DFT results

crystal; system; theory; remark; net growth per cycle (GPC) of Ru at 100 °C [atoms/nm²]; net growth per cycle (GPC) of Ru at 200 °C [atoms/nm²]
thermal ALD of Ru on Ru(0001) using Ru(DMPD)(EtCp) followed by H2O; doses: 10 Pa for 2 s then 100 Pa for 10 s, with 5 s purges, dmpd: 2,4-dimethylpentadienyl; a mean-field microkinetic model on rev-vdW-DF2 (worse than guessing on published processes); "this model missed its lab check; the model has no sink for the precursor's carbon, so any that stays limits growth; no growth of Ru, with solid C favoured; that may be false, as this functional puts deposition too far uphill"; 0.00; 0.00